compound, system, method, result
vapor-phase ligand metathesis of HfF4 with TiCl4 giving HfClF3 and TiCl3F, -, ωB97X-D3(BJ), "R_Hf–F (reacting bond in reactant 1) 1.90 Å; Mayer bond order of the reacting Hf-F bond in the first reactant 0.98; q(Hf) (Hirshfeld, reactant 1) 1.07 e; r(Ti-Cl) for the reacting bond of reactant 2 2.16 Å; MBO of the reacting Ti–Cl bond in reactant 2 1.20; Ti Hirshfeld charge (reactant 2) 0.42 e"
product complex of the vapor-phase ligand redistribution HfF4 + AlH(CH3)2 → HfHF3 + Al(CH3)2F, spin singlet, ωB97X-D3(BJ), Hf–F distance (bond broken in the reaction) 2.13 Å; hafnium-fluorine bond order from Mayer analysis for the bond that the reaction breaks 0.45; Al–H distance (bond broken in the reaction) 4.04 Å; aluminum-hydrogen bond order from Mayer analysis for the bond that the reaction breaks 0.00; Hf-H bond distance (bond that forms during the reaction) 1.83 Å; bond order (Mayer) of the Hf–H bond formed on going from reactants to products 1.00